DFT results

| Compound | Method | Remark | Result |
|---|---|---|---|
| single Sn atom adsorbed on monolayer 1T-SnS2 | HSE06//r2SCAN+rVV10 | the same calculation in r2SCAN+rVV10 missed its lab check on barriers; the program warned about an electronic state; may depend on the cell and k-mesh | surface migration energy by the hopping mechanism, easiest direction 0.243 eV |
| single Co adatom on Ir(111) covered by one pseudomorphic Ru layer | PBEsol | not checked against measurements; the added element's arrangement is assumed | surface migration energy by the hopping mechanism, easiest direction 0.340 eV |
| a single Na adatom on Rh(100) | PBEsol | the same calculation in r2SCAN+rVV10 missed its lab check on barriers | surface migration energy by the hopping mechanism, easiest direction 0.117 eV |
| single W adatom on Ru(0001) with Mo in a quarter of its top layer | PBEsol | not checked against measurements; the added element's arrangement is assumed | surface migration energy by the hopping mechanism, easiest direction 1.115 eV |
| single Mn adatom on 1L h-BN | r2SCAN+rVV10 | this method missed its lab check on barriers; the search for paths was incomplete | surface migration energy by the hopping mechanism, easiest direction 0.002 eV |
| single Pd adatom on the Au(100) surface | r2SCAN+rVV10 | this method missed its lab check on barriers | surface migration energy by the hopping mechanism, easiest direction 0.948 eV; E_exch, barrier for swapping with a top-layer atom 0.369 eV |
| single Mo adatom on Al(111) with W in a quarter of its top layer | PBEsol | not checked against measurements; a lower route may have been missed; the adatom is partly embedded, or the surface buckles under it; the added element's arrangement is assumed | surface migration energy by the hopping mechanism, easiest direction 2.376 eV |
| single Zn adatom on the Pd(111) surface | RPBE | the same calculation in r2SCAN+rVV10 missed its lab check on barriers; the slab's magnetism may be an artefact | surface migration energy by the hopping mechanism, easiest direction 0.107 eV |
| single Pd adatom on a (1×1) Pd monolayer on Cu(100) | PBEsol | not checked against measurements; it may sink or react before it hops; the adatom is partly embedded, or the surface buckles under it; the added element's arrangement is assumed | surface migration energy by the hopping mechanism, easiest direction 0.571 eV |
| single Zn adatom on the Nb(110) surface | PBEsol | the same calculation in r2SCAN+rVV10 missed its lab check on barriers | surface migration energy by the hopping mechanism, easiest direction 0.156 eV |
| single In adatom on the Ag(111) surface | r2SCAN+rVV10 | this method missed its lab check on barriers | surface migration energy by the hopping mechanism, easiest direction 0.035 eV |
| single H atom adsorbed on monolayer 1T-HfSe2 | PBEsol | the same calculation in r2SCAN+rVV10 missed its lab check on barriers | surface migration energy by the hopping mechanism, easiest direction 0.171 eV |
| single W adatom on Mo(110) with Zr in a quarter of its top layer | PBEsol | not checked against measurements; the added element's arrangement is assumed | surface migration energy by the hopping mechanism, easiest direction 2.115 eV |
| single Fe atom adsorbed on clean GaN(10-10) | r2SCAN+rVV10 | this method missed its lab check on barriers; a lower site may have been missed; the adatom is metastable, as it's lower once it enters or rearranges the surface | surface migration energy by the hopping mechanism, easiest direction 0.417 eV; activation energy for adatom hopping in the second easiest direction 1.444 eV |
| single F adatom on the Mg(0001) surface | r2SCAN+rVV10 | this method missed its lab check on barriers | surface migration energy by the hopping mechanism, easiest direction 0.291 eV |
| a single Ru adatom on Ni(111) under 1.5% of biaxial tension | RPBE | not checked against measurements | surface migration energy by the hopping mechanism, easiest direction 0.087 eV |